With PET-OMat-S (machine-learned potential), we obtain for a (111)-oriented surface of B6Y (Pm-3m) (9.5-Å-thick slab) a surface energy of 1.4 J/m².
Calculations on AlCoCu (P3m1) with PBE yield a longitudinal speed of sound in a polycrystal of 5.600 km/s, a transverse speed of sound in a polycrystal of 2.881 km/s and an elastic Debye temperature of 414.0 K.